Computed values

| Formula | Symmetry | Functional | Density [g/cm³] | Energy above competing phases [meV/atom] | Cohesive energy [eV/atom] | States at Fermi level [per eV per atom] |
|---|---|---|---|---|---|---|
| RbRh2Sb2 | I4/mmm | DFT (r2SCAN) | 6.70 | -69 | 3.90 | 0.32 |